First-principles data

hexagonal CrMoV2N4 [P-6m2] was studied in GGA-PBEsol, where its volume equals 8.6 Å³ per atom.

Within HSE06 hybrid DFT, trigonal Al4Ga3InN8 [P3m1] (+2.25% strain along the [0001] axis, no transverse cell relaxation) is found to have a mean distance to the nearest neighbour of 1.933 Å, a shortest distance from Al to its first shell of neighbours of 1.889 Å and a longest distance from Al to its first shell of neighbours of 1.932 Å.

Ni2Cu4Al9 [P-3m1] was studied in SevenNet-0 (machine-learned potential), where its formation energy equals -0.35 eV per atom.

BaCuZnGe2 [I-4m2] was studied in HSE12, where its lowest optical phonon at the zone centre (negative if imaginary) equals 62.16 cm⁻¹.

As measured, unstrained TiSe2 (P-3m1) has a refractive index of 5.92. Within rev-vdW-DF2, 1T-TiSe2 (+1.5% strain along the [1-100] axis, no transverse cell relaxation) is found to have a reflectance at 589 nm of 29.79 %, a refractive index at 589 nm of 2.354, an extinction coefficient at 589 nm of 1.470, a refractive index at 193 nm of 0.889 and an extinction coefficient at 193 nm of 1.332.

Within B1WC, orthorhombic CdAgCuSiSe2Te2 [Ama2] (remark: doubtful: it includes the strain energy of another functional's geometry) is found to have an energy relative to the C2 order of 7.597 meV/atom.

Within GGA-PBEsol, orthorhombic FeCe2Ge4 [Amm2] (+2% [100] uniaxial strain) is found to have a density of states within about 0.2 eV of the Fermi level of 1.548 states/eV per atom, a spin polarisation near the Fermi level of -22.00 %, a largest spin moment on one atom of 0.946 μB, an energy relative to the unstrained cell of 3.925 meV/atom and a uniaxial stress, positive in tension of 3.169 GPa.

Within WC, orthorhombic Co2NiGe2 [Pmma] is found to have a density of states within about 0.2 eV of the Fermi level of 0.687 states/eV per atom.